Simulation summary

r2SCAN+rVV10 gives Al2BrClO2 in Pmm2 a net magnetic moment of 0.0 μB per atom.

r2SCAN gives β-SrSi2 in I41/amd a net magnetic moment of 0.0 μB per atom.

r2SCAN gives CuO4Rb4 in Cm a net magnetic moment of 0.1 μB per atom.

r2SCAN gives Pd5Au2Tl in P4/mmm a net magnetic moment of 0.0 μB per atom.

r2SCAN+U predicts that Mn2O6U in P-31m has a net magnetic moment of 0.9 μB per atom.

r2SCAN+rVV10 gives I6Rb2Si in P4/mnc a net magnetic moment of 0.0 μB per atom.

r2SCAN gives CaF5Np in Cc a net magnetic moment of 0.0 μB per atom.

r2SCAN+rVV10 predicts that ytterbium oxide bromide (YbOBr) in P4/nmm (remark: the magnetic order is undecided) has a net magnetic moment of 0.3 μB per atom.